Within r²SCAN, As substituting for S (site 2 of 3) in Hf3Ta2S3Se7 (P3m1) (1 in 9) is found to have a density of states within about 0.4 eV of the Fermi level of 0.331 states/eV per atom.
Within HSE, Zn$_{5}$Pd (10$\bar{1}$0) (P$\bar{6}$2m) (4.1-Å-thick slab) (remark: doubtful: it includes the strain energy of another functional's geometry) is found to have a surface energy of 1.08 J/m2.
Within PET-MAD-S 1.6 (machine-learned potential), TiZr$_{2}$Ge$_{2}$ (101) (P4/mbm) (11.6-Å-thick slab) is found to have a surface energy of 2.26 J/m2.
BiKSTe (11$\bar{2}$0) (R3m) (4.3-Å-thick slab) was studied in r²SCAN, where its surface energy equals 0.21 J/m2.
The La$_{Ca}^{0}$ defect in Pt$_{2}$La$_{3}$Ca (Pmc2$_{1}$) (24-atom cell, chemical potentials of the pure elements) was studied in HSE (remark: doubtful: it includes the strain energy of another functional's geometry), where its formation energy equals -0.21 eV.
Zn$_{2}$CdSSe$_{2}$ (100) (I$\bar{4}$m2) (10.0-Å-thick slab) was studied in r2SCAN+D4, where its surface energy equals 0.51 J/m2.
The Ti$_{Al}^{0}$ defect in AlCu$_{2}$Ti$_{3}$ (P4/mmm) (24-atom cell, chemical potentials of the pure elements) was studied in DFT-LDA (remark: doubtful: it includes the strain energy of another functional's geometry), where its formation energy equals 0.86 eV.
The V$_{Cu}^{0}$ defect in Sn$_{2}$In$_{2}$Cu (C2/c) (cell size N$_{atoms}$ = 30) was studied in HSE, where its density of states within about 0.4 eV of the Fermi level equals 0.380 states/eV per atom.
Within r²SCAN, the Mg$_{V}$ defect in VSe (vanadium(II) selenide) (Cmcm) (substituted fraction x = 1/16) is found to have a lattice constant a of 3.836 Å, a lattice constant b of 6.404 Å, a lattice constant c of 6.055 Å, a mean distance from the doped site to its 6 nearest neighbours of 2.671 Å and a change in volume per atom of 0.780 %.
Within DFT-LDA, the Pb$_{Ca}$ defect (13-fold site) in In$_{2}$Ca$_{4}$O (I4$_{1}$/amd) (substituted fraction x = 1/16) is found to have a density of states within about 0.4 eV of the Fermi level of 0.393 states/eV per atom.
Within GGA-PBEsol, CrW$_{4}$Nb$_{2}$Ta (C2/m) is found to have a density of states within about 0.4 eV of the Fermi level of 0.594 states/eV per atom.
Within r2SCAN+rVV10, the Al$_{Ru}^{0}$ defect (next to 8 Al, 1 Co and 5 Ru) in Al$_{5}$Cu$_{2}$CoRu$_{2}$ (P4mm) (40-atom cell, chemical potentials of the pure elements) is found to have a formation energy of 0.39 eV.